DFT results

r²SCAN with HSE06 band edges predicts that PdCoO₂ in contact with InGaP₂ (001) (remark: this method failed a lab check: a barrier's change between two contacts on one III–V crystal; this method failed a lab check: a barrier's change between two nitrides or other such compounds on Si or Ge) has an electron barrier of 0.18 eV and a hole barrier of 1.56 eV.